When the reaction Ru(dmbd)* → Ru* + dmbd* on Ru(10-11) (dmbd: 2,3-dimethylbutadiene) is calculated with rev-vdW-DF2 (remark: this method missed its lab check; an earlier saddle may be higher), the reaction barrier measured from the adsorbed reactant is 0.41 eV.

We ran rev-vdW-DF2 on the dissociation step *Mo(CH3)F4 → *MoF4 + *CH3 on the (110) facet of Mo (remark: this method missed its lab check) and found that its reaction barrier measured from the adsorbed reactant is 0.64 eV.